Within DFT (PBEsol), MgY2O4 (Cmcm) is found to have a lowest optical phonon frequency at Γ (imaginary shown as negative) of -108.7 cm^-1, an average high-frequency dielectric constant of 4.223 and a direction-averaged n(0) of 2.055. Within DFT (r2SCAN), RuO2 (ruthenium(IV) oxide) (P42/mnm) is found to have a lowest optical phonon frequency at Γ (imaginary shown as negative) of 182.0 cm^-1. Within r²SCAN+rVV10, SrPbSO6 (P312) is found to have a reciprocal of the direction-averaged inverse hole effective mass of 4.463 m0. Within hybrid DFT (HSE06), Rb2GaScO4 (P2/m) is found to have a Debye temperature (elastic) of 457.2 K.